* Ag migration along the Ti-terminated Ir(111)/TiN(111) coincidence interface, 16:13 lattice match, 13.9° rotation, strains of 0.8% and 0.8% in TiN: RPBE (remark: the same calculation in r2SCAN missed its lab check; an idealized interface; metastable, as the host can rebuild around the defect) energy of the Ag–vacancy pair on the Ir lattice sites above the Ag ground-state configuration there 1.12 eV